Computed values

HSE gives a Ru(Ir) center in hexagonal IrSb (P63/mmc) (sublattice concentration 1/24) a N(E) within ~0.4 eV of E_F of 0.371 states/eV per atom. HSE gives a neutral V(Zr) center (site 2 of 2) in monoclinic TaZr2C2 (C2/c) (supercell of 30 atoms) a N(E) within ~0.4 eV of E_F of 0.326 states/eV per atom. HSE gives a Nb(Zr) center (next to 3 Ir and 4 P) in triclinic IrZr2P (P-1) (sublattice concentration 1/16) a N(E) within ~0.4 eV of E_F of 0.474 states/eV per atom. r²SCAN gives a neutral V(Ru) center in hexagonal RuTaGe (P-6m2) (supercell of 36 atoms) a N(E) within ~0.4 eV of E_F of 0.519 states/eV per atom.